{"formula": "orthorhombic HfZr2NbN4", "sg": "Pmm2", "xc": "PET-OMat-S (machine-learned potential)", "formation energy [eV atom⁻¹]": -1.59}
{"formula": "orthorhombic V2Nb2CN3", "sg": "Amm2", "xc": "HSE06 hybrid DFT", "remark": "doubtful: it includes the strain energy of another functional's geometry", "formation energy [eV atom⁻¹]": -0.96}
{"formula": "orthorhombic Lu2S2BrI", "sg": "Pmm2", "xc": "r²SCAN+D3(BJ)", "formation energy [eV atom⁻¹]": -2.28}
{"formula": "monoclinic CuAg4Sn", "sg": "C2/m", "xc": "r²SCAN+rVV10", "formation energy [eV atom⁻¹]": 0.07}
{"formula": "rhombohedral CaCuZn2", "sg": "R3m", "xc": "GGA-PBEsol", "formation energy [eV atom⁻¹]": -0.18}
{"formula": "orthorhombic Pb2AlTaO6", "sg": "Pmm2", "xc": "GGA-PBEsol", "formation energy [eV atom⁻¹]": -2.31}
{"formula": "Na3Ca3AsSb2", "sg": "P-62m", "xc": "r²SCAN+SOC", "formation energy [eV atom⁻¹]": -0.98}
{"formula": "Ca2SnO4", "sg": "Pbam", "xc": "SevenNet-0 (machine-learned potential)", "formation energy [eV atom⁻¹]": -2.53}